MgPdPtCu (space group F4̄3m) by r2SCAN => elastic shear modulus 53 GPa, Young's modulus 144 GPa